Formula; Space group; Theory; Result
SrAuGe3; I4mm; PET-OMAD-S (machine-learned potential); "elastic stiffness constant C44 28.88 GPa; Hill-averaged Poisson ratio 0.349; longitudinal wave velocity of the polycrystalline aggregate 3.579 km s⁻¹; transverse wave speed cT in a polycrystalline solid 1.725 km s⁻¹; elastic-constant Debye temperature TD 208.5 K"
MgHg3S2Te2; R3m; PBEsol; "elastic stiffness constant C44 9.91 GPa; Hill-averaged Poisson ratio 0.373; longitudinal wave velocity of the polycrystalline aggregate 3.075 km s⁻¹; transverse wave speed cT in a polycrystalline solid 1.383 km s⁻¹; elastic-constant Debye temperature TD 150.4 K"
trigonal Ge2 Mg1 Sr1 Zn2; P-3m1, trigonal; PET-OMAD-S (machine-learned potential); "elastic stiffness constant C44 21.34 GPa; Hill-averaged Poisson ratio 0.307; longitudinal wave velocity of the polycrystalline aggregate 4.056 km s⁻¹; transverse wave speed cT in a polycrystalline solid 2.141 km s⁻¹; elastic-constant Debye temperature TD 262.1 K"
tetragonal Sc2 Te1; I4/mmm, tetragonal; PET-OMat-S (machine-learned potential); "elastic stiffness constant C44 29.58 GPa; Hill-averaged Poisson ratio 0.299; longitudinal wave velocity of the polycrystalline aggregate 4.568 km s⁻¹; transverse wave speed cT in a polycrystalline solid 2.446 km s⁻¹; elastic-constant Debye temperature TD 286.5 K"
tetragonal As2 Ba1 Lu2; I4/mmm, tetragonal; PET-MAD-S 1.6 (machine-learned potential); "elastic stiffness constant C44 9.55 GPa; Hill-averaged Poisson ratio 0.345; longitudinal wave velocity of the polycrystalline aggregate 2.826 km s⁻¹; transverse wave speed cT in a polycrystalline solid 1.375 km s⁻¹; elastic-constant Debye temperature TD 149.9 K"
tetragonal Hf1 N2 Zn1; I-42d, tetragonal; PET-MAD-S 1.6 (machine-learned potential); "elastic stiffness constant C44 80.17 GPa; Hill-averaged Poisson ratio 0.337; longitudinal wave velocity of the polycrystalline aggregate 5.099 km s⁻¹; transverse wave speed cT in a polycrystalline solid 2.526 km s⁻¹; elastic-constant Debye temperature TD 356.1 K"
Rb2AuI; P4/mmm; PET-OMat-S (machine-learned potential); "elastic stiffness constant C44 4.16 GPa; Hill-averaged Poisson ratio 0.270; longitudinal wave velocity of the polycrystalline aggregate 1.938 km s⁻¹; transverse wave speed cT in a polycrystalline solid 1.087 km s⁻¹; elastic-constant Debye temperature TD 104.0 K"
trigonal Ag2 Ba1 In2 Mg1; P-3m1, trigonal; PET-MAD-S 1.6 (machine-learned potential); "elastic stiffness constant C44 10.57 GPa; Hill-averaged Poisson ratio 0.338; longitudinal wave velocity of the polycrystalline aggregate 3.283 km s⁻¹; transverse wave speed cT in a polycrystalline solid 1.624 km s⁻¹; elastic-constant Debye temperature TD 182.4 K"
rhombohedral Al4 In1 N2 P3; R3m, rhombohedral; SevenNet-l3i5 (machine-learned potential); "elastic stiffness constant C44 30.24 GPa; Hill-averaged Poisson ratio 0.361; estimated Vickers hardness (empirical correlation) 4.055 GPa; longitudinal wave velocity of the polycrystalline aggregate 6.140 km s⁻¹; transverse wave speed cT in a polycrystalline solid 2.861 km s⁻¹; elastic-constant Debye temperature TD 370.2 K"
RbHI2; I4/mcm; SevenNet-0 (machine-learned potential); "elastic stiffness constant C44 2.48 GPa; Hill-averaged Poisson ratio 0.244; longitudinal wave velocity of the polycrystalline aggregate 1.892 km s⁻¹; transverse wave speed cT in a polycrystalline solid 1.101 km s⁻¹; elastic-constant Debye temperature TD 103.5 K"
tetragonal Cu2 Hg1 S4 Si1; I-42m, tetragonal; PET-OMAD-S (machine-learned potential); "elastic stiffness constant C44 36.55 GPa; Hill-averaged Poisson ratio 0.347; longitudinal wave velocity of the polycrystalline aggregate 4.689 km s⁻¹; transverse wave speed cT in a polycrystalline solid 2.271 km s⁻¹; elastic-constant Debye temperature TD 286.0 K"
tetragonal Al1 Au2 In1 Pd2 Ti2; P-4m2, tetragonal; PET-OMat-S (machine-learned potential); "elastic stiffness constant C44 62.35 GPa; Hill-averaged Poisson ratio 0.391; longitudinal wave velocity of the polycrystalline aggregate 4.101 km s⁻¹; transverse wave speed cT in a polycrystalline solid 1.736 km s⁻¹; elastic-constant Debye temperature TD 228.0 K"